Computed values

Task: estimate the LDA result for cubic barium metatitanate (P = 4 GPa) (remark: doubtful).
Answer: directional harmonic mean hole mass ⟨1/mh*⟩⁻¹ 1.098 m_e

Task: estimate the r2SCAN result for Zn4Cd6SeSTe8 (space group P1) (biaxially strained by +1% in the (001) plane).
Answer: directional harmonic mean hole mass ⟨1/mh*⟩⁻¹ 0.231 m_e, total energy per atom referenced to zero strain 1.055 meV per atom and ⟨σ∥⟩ (tension positive) 0.621 GPa

Q: What does MS2 give for carbon bisulfide (space group P4_2/mnm) (remark: doubtful)?
A: The directional harmonic mean hole mass ⟨1/mh*⟩⁻¹ is 1.231 m_e.

Q: What does PBEsol give for Al6AsSb5 (space group Pmm2)?
A: The directional harmonic mean hole mass ⟨1/mh*⟩⁻¹ is 0.287 m_e, the G_Hill is 30.17 GPa, the Young's modulus E in the Hill approximation is 76.76 GPa, the ν_VRH is 0.272 and the estimated Vickers hardness (empirical correlation) is 4.555 GPa.

Experimentally, InCuS2 (roquesite, I-42d) has a hole mass of 1.3 m_e (Hall effect).
Q: What does r2SCAN give for InCuS2 (space group R-3m) (remark: doubtful)?
A: The directional harmonic mean hole mass ⟨1/mh*⟩⁻¹ is 0.756 m_e.

Task: estimate the r2SCAN+rVV10 result for AgPbSeF (space group P4/nmm) ((001) biaxial strain, ε∥ = +2%, ε⊥ = 0).
Answer: directional harmonic mean hole mass ⟨1/mh*⟩⁻¹ 0.684 m_e

Task: estimate the r2SCAN result for PbMn2F6 (space group P-31m) (on the lattice of PbCo2F6) (remark: doubtful).
Answer: directional harmonic mean hole mass ⟨1/mh*⟩⁻¹ 3.116 m_e

Task: estimate the optB88-vdW result for C10H14O4Pt (space group P-1) (at 4 GPa) (remark: doubtful).
Answer: directional harmonic mean hole mass ⟨1/mh*⟩⁻¹ 1.415 m_e

Task: estimate the GLLB-SC result for CsBe4As3 (space group P4/mmm) (under uniaxial strain of +3% in the [001] direction).
Answer: directional harmonic mean hole mass ⟨1/mh*⟩⁻¹ 0.312 m_e

Task: estimate the r2SCAN result for Ga4Al2AsSb5 (space group C2).
Answer: directional harmonic mean hole mass ⟨1/mh*⟩⁻¹ 0.125 m_e

Task: estimate the PBEsol result for V4Co5Sb5 (space group I-4) (+2% biaxial strain in the (100) plane) (remark: doubtful).
Answer: directional harmonic mean hole mass ⟨1/mh*⟩⁻¹ 2.651 m_e

Task: estimate the r2SCAN+rVV10 result for C6H2F4O2 (space group P2_1/c) (P = 1.5 GPa) (remark: doubtful).
Answer: directional harmonic mean hole mass ⟨1/mh*⟩⁻¹ 5.894 m_e